Relaxed structures from a DFT study of these cases:
- tetrakis(dimethylamido)hafnium adsorbed on amorphous HfO2 with 6.7 F per nm²
- the reaction F* + Hf(NMe2)4 → NMe2* + HfF(NMe2)3 (Hf(NMe2)4 = tetrakis(dimethylamido)hafnium) on amorphous HfO2 with 6.7 F per nm²
- the reaction Hf(NMe2)4 → Hf(NMe2)3* + NMe2* (Hf(NMe2)4 = tetrakis(dimethylamido)hafnium) on amorphous HfO2 with 6.7 F per nm²

They can include metastable forms and reference structures, such as a clean host or a free molecule. Learned potentials proposed many of the starting structures, and made any amorphous part.

A slab (C2F7H12Hf28NO55), relaxed in r2SCAN+rVV10 with the first 49 atoms held:
105
Lattice="11.0452 0 0 -0.3012 10.8186 0 0 0 35" pbc="T T F"
H 3.936 6.808 6
O 4.146 7.474 6.655
H 0.503 1.544 7.021
H 2.618 3.776 7.006
O 1.034 0.885 7.479
O 1.971 3.436 7.627
H 6.892 8.544 7.691
O 1.544 9.102 7.87
O 9.528 8.735 8.066
Hf 3.057 7.979 8.209
H 4.377 10.627 8.22
O 2.018 6.307 8.3
O 4.565 9.685 8.312
O 6.901 8.256 8.61
Hf -0.088 9.996 8.558
O 10.165 4.413 8.75
Hf 2.333 1.742 8.914
O 4.261 1.958 8.916
Hf 1.026 4.792 8.981
H 6.879 6.044 8.958
O 9.872 0.572 9.287
O 6.962 5.309 9.578
O 7.57 2.533 9.751
Hf 8.725 8.243 9.782
O 1.72 0.124 9.932
Hf 5.617 9.168 10.042
O 1.548 3.061 10.13
Hf 8.717 4.309 10.109
O 3.958 7.954 10.117
Hf 5.618 2.347 10.356
O 9.403 6.454 10.39
O 10.53 9.066 10.431
O 5.564 0.263 10.567
Hf 8.797 1.012 10.78
O 7.66 9.826 10.836
O 0.983 5.385 10.872
O 5.046 4.194 10.951
O 6.887 7.56 10.973
O 9.74 2.813 11.216
Hf 6.206 5.764 11.69
O 1.466 8.172 11.661
Hf 0.732 10.249 11.7
Hf -0.152 6.857 11.828
Hf 0.517 3.438 11.92
O 7.726 4.499 11.956
O 4.279 2.08 12.061
O 6.846 1.814 12.203
Hf 3.387 7.977 12.179
O 5.192 9.052 12.168
O 9.942 0.187 12.272
O 0.974 1.497 12.356
O 4.18 6.144 12.359
O 10.298 5.04 12.61
O 2.766 10.195 12.583
Hf 5.16 0.323 12.651
Hf 7.39 8.705 12.744
Hf 4.037 3.962 12.815
O 9.404 8.116 12.823
O 2.05 4.097 13.191
O 6.849 6.84 13.393
O 6.704 10.459 13.512
Hf 7.389 3.178 13.609
O 5.776 4.395 13.657
O 0.41 9.893 13.732
O 0.4 6.852 13.933
Hf 10.736 1.062 14.003
O 2.979 8.088 14.229
O 8.799 1.778 14.346
O -0.042 3.144 14.256
O 3.796 2.728 14.542
O 4.444 0.104 14.553
Hf 10.297 5.131 14.597
O 8.313 4.736 14.745
Hf 10.127 8.61 14.776
Hf 2.221 10.101 14.758
O 7.86 8.671 14.921
O 1.536 1.175 15.033
O 6.401 1.9 14.973
Hf 1.918 3.308 15.133
Hf 7.789 0.224 15.185
Hf 7.482 6.601 15.246
O 3.309 5.168 15.388
Hf 1.925 6.838 15.392
O 9.516 10.513 15.363
O 9.478 6.82 15.626
F 5.521 7.149 15.842
Hf 4.629 1.6 15.907
O 0.842 5.021 15.853
O 0.961 8.605 15.862
F 3.356 0.017 16.649
F 6.454 0.171 16.739
F 5.229 3.472 16.819
Hf 4.655 5.466 16.812
F 2.866 2.636 16.874
F 6.799 5.493 16.891
F 3.173 7.058 17.032
N 4.238 5.34 18.775
H 6.089 4.33 19.011
H 2.372 6.281 18.99
C 5.179 4.557 19.569
C 3.08 5.696 19.57
H 4.735 3.604 19.89
H 2.569 4.797 19.941
H 3.377 6.291 20.444
H 5.473 5.111 20.469
